Calculated properties

formula & theory & remark & electron barrier height [eV] & hole barrier height [eV] \\
\hline
P21/c MoO2(100) on Fm-3m Mg2Ge(110) & r2SCAN+rVV10 with HSE06 band edges & this method failed a lab check: a barrier's change between two metals on one substrate & 0.39 & 0.03 \\